Calculated properties

According to r2SCAN on HSE06 geometries, the nitrogen-titanium pair (N_O–Ti_Zr) in monoclinic zirconium oxide (charge +2, spin 1/2, on the O site with 3 Zr at a mean 2.09 Å, about C1 symmetry, nucleus: Zr with 6 O at 2.05 to 2.27 Å and 1 N at 2.37 Å, 2.37 Å from the atom with the most spin) (remark: hardly checked against measurements for such a metal; the isotropic part is numerically unsure by about 3 MHz; the isotropic part lacks core polarization; in a test radical the isotropic part was over 25% off the all-electron value) has a ⁹¹Zr isotropic hyperfine coupling constant of 7.51 MHz.